DFT results

Sr3IrO6 in P2_1/c, neutral Sr vacancy (VSr) (8-fold site), 40-atom cell by PBEsol (remark: not the ground state; doubtful) -> cell spin magnetic moment 4 Bohr magnetons, largest on-site spin moment 1.113 Bohr magnetons
Cu2BiO4 in C2/c, Se substitutional on Bi (SeBi), 1 in 4 by HISS -> cell spin magnetic moment 5 Bohr magnetons, largest on-site spin moment 0.763 Bohr magnetons
Li2O in Fm-3m, Re substituting for Li, 1 in 32 by SCAN+rVV10 -> cell spin magnetic moment 4 Bohr magnetons, largest on-site spin moment 2.829 Bohr magnetons
SrYBS4 in P2_1/m, neutral B vacancy (VB), 28-atom cell by PBEsol (remark: doubtful) -> cell spin magnetic moment 0.403 Bohr magnetons, largest on-site spin moment 0.159 Bohr magnetons